First-principles data

(110) tetragonal VTa₂ surface (I4/mmm, tetragonal), 6.7 Å film
functional: PBEsol
average nearest-neighbor distance: 2.643 Å
film thickness measured between the outermost atomic centers: 4.368 Å
min. internuclear distance: 2.627 Å

(11-20) trigonal ZrHfCN surface (P3m1, trigonal), 9.6 Å film
functional: PBE
average nearest-neighbor distance: 2.195 Å
film thickness measured between the outermost atomic centers: 8.046 Å
min. internuclear distance: 2.088 Å